Simulation summary

r2SCAN+rVV10 gives the reaction N-H* + MoCl5 → N-MoCl4* + HCl at a full inhibitor layer of methanesulfonic acid (bound by MeSO3H + NH2* → CH3SO3* + NH3; 3.4 per nm²), less one molecule per cell, on a-Si3N4 with 4.3 NH2/nm² and 4.3 NH/nm² (1.16 nm² surface unit cell) (remark: one patch of a glass that a learned potential made; the slab has a lower form) a transition-state Bader charge of the reacting N atom of -1.58 e, a transition-state Bader charge of the reacting H atom of 0.42 e, a transition-state Bader charge of the reacting Mo atom of 2.10 e and a transition-state Bader charge of the reacting Cl atom of -0.54 e.